[GGA-PBEsol] hexagonal In1 N2 S1 Ti4 (No. 187): DOS within ~0.4 eV of EF = 0.482 states/eV per atom
[r²SCAN] Pd2InF8 (C2/m), neutral H interstitial, 33-atom cell (remark: doubtful: the average over energy may be far from the value at the Fermi level itself, and can even change the other way): DOS within ~0.4 eV of EF = 0.211 states/eV per atom